First-principles data

Crystal & Case & Method & Remark & Segregation energy from the ninth atomic layer to the second atomic layer (negative if favourable) [eV] \\
\hline
clean Si(001)-2×1, strained by −1.5% in its plane & neutral Ga atom on Si's site, 2.29 nm² cell & rev-vdW-DF2//r²SCAN+rVV10 & r2SCAN+rVV10 missed its lab check; includes a rearrangement of the surface; may include the trapping of the dopant's carrier & -0.42 \\